formula	space group	case	theory	remark	result
actinium hafnium nitride AcHf2N3	P-3m1	-	Meep, on r²SCAN	-	wire-grid extinction ratio at 365 nm 10.3 dB; wire-grid transmittance at 365 nm 75 %
Zr5AlSn2 intermetallic	I4/mcm	(211) facet	DFT-PBEsol	-	surface energy 1.85 J/m2
Ba2Rh2Sn intermetallic	C2/c	-	DFT (r2SCAN)	-	volume 26.7 Å³/atom
gadolinium tungsten oxide Gd2W2O9	P21/c	-	DFT (r2SCAN)	-	computed band gap 3.65 eV
RhIrIn2 intermetallic	Fm-3m	(331) facet	DFT (r2SCAN)	-	surface energy 1.34 J/m2
LaGaOSe2	Pca21	-	perturbation theory (r²SCAN)	-	electronic permittivity, as AMSET was given it 6.3
magnesium niobium vanadium oxide Mg2Nb2VO8	C2/c	-	r²SCAN+U	-	volume 11.2 Å³/atom
Ca7Tl3O2	Cmmm	(110) surface	r²SCAN+rVV10	-	surface energy 0.95 J/m2
lutetium oxide Lu2O3	Ia-3	-	the Bethe-Salpeter equation (on r²SCAN's bands)	-	binding energy of the lowest singlet exciton by the Bethe-Salpeter equation 0.370 eV; height of the first bright exciton above the lowest singlet 0.000 meV; separation of the lowest singlet from the first that isn't dark 0.000 meV; total oscillator strength of the first bright exciton 0.50 per nm³; best-polarised oscillator strength of the first bright exciton 0.5 per nm³
defect chalcopyrite CdIn2Te4	-	-	strained cells' levels (r²SCAN, without spin-orbit coupling)	-	electrons' deformation potential 2.7 eV
orthorhombic CrVO4	Cmcm	temperature: 300	Boltzmann equation in r²SCAN	without scattering by spins	mean lattice thermal conductivity at 300 K by the Boltzmann equation in r2SCAN 27.63 W/(m K); lattice thermal conductivity in its worst direction at 300 K by the Boltzmann equation in r2SCAN 26.10 W/(m K); ratio of the best direction's lattice thermal conductivity to the worst's at 300 K by the Boltzmann equation in r2SCAN 1.10
SrNiSn2 intermetallic	Cmcm	-	r²SCAN+rVV10	-	net magnetic moment 0.00 μB/atom